Simulation summary

formula & symmetry & case & theory & remark & calculated band gap [eV] & measured \\
\hline
CuSn2(111) slab & Fm-3m & thickness t = 18.5 Å & r²SCAN+SOC & - & 0.0 & - \\
TaNbI6Br2 & C2 & - & HSE06+D3 & - & 0.9 & - \\
Y4Al2O & I4/mmm & - & hybrid DFT (HSE06) & - & 0.0 & - \\
Mg2Cd4TeSe5 & P1 & - & r²SCAN0 & - & 3.0 & - \\
MoCrC(11-20) slab & P3m1 & thickness t = 7.3 Å & DFT (r2SCAN) & - & 0.0 & - \\
CrNi5(110) slab & P4/mmm & thickness t = 5.2 Å & DFT (r2SCAN) & doubtful & 0.0 & - \\
Cs3TaS2Se2 & Fmm2 & - & MS0 & - & 2.9 & - \\
Cd4FeOSe4(100) slab & I-4 & thickness t = 9.1 Å & hybrid DFT (HSE06) & doubtful & 1.2 & - \\
At2BrCl5 & Cm & - & SCAN+rVV10 & - & 1.4 & - \\
LaYPS & R3m & (11-20) surface, 8.1 Å film & hybrid DFT (HSE06) & - & 0.0 & - \\
NiAgCu2(100) slab & I4/mmm & thickness t = 7.5 Å & HISS & - & 0.0 & - \\
Ti2TaMn(110) slab & P4/mmm & thickness t = 16.8 Å & HISS & - & 0.0 & - \\
HgSe(100) slab & Pmmn & thickness t = 4.3 Å & hybrid DFT (HSE06) & - & 2.1 & bulk HgSe (F-43m): band gap 0.0 eV (zero-gap material) \\
InBP2(11-20) slab & R3m & thickness t = 9.1 Å & hybrid DFT (HSE06) & - & 1.1 & - \\
LuMoO4Cl(001) slab & P-1 & thickness t = 13.0 Å & hybrid DFT (HSE06) & - & 3.8 & - \\
Pb3SnSe4 & I4/mmm & (100) surface, 15.2 Å film & DFT-PBEsol & - & 0.2 & - \\
Y3ZnGa3Ge2(10-10) slab & P-62m & thickness t = 18.3 Å & hybrid DFT (HSE06) & - & 0.0 & - \\
Cs2TaBr2I4(110) slab & C2/m & thickness t = 6.4 Å & hybrid DFT (HSE06) & - & 0.0 & - \\
YPt4Ge & - & (001) slab, approximately 14 Å thick, indexed in the ordered unit cell, with Lu on the outermost Y sites & hybrid DFT (HSE06) & - & 0.0 & - \\
Mg2Sc3Cu & P4/mmm & - & DFT (LDA) & - & 0.0 & - \\
Ta6C5 & C2/m & - & r²SCAN+rVV10 & - & 0.0 & - \\
Rb4AsI & C2/m & - & DFT-PBEsol & - & 0.0 & - \\
Ti2ZrMoC4 & R3m & (11-20) surface, 4.7 Å film & DFT-PBEsol & - & 0.0 & - \\
Li3ScBi2 & C2/m & - & hybrid DFT (HSE06) & - & 0.0 & - \\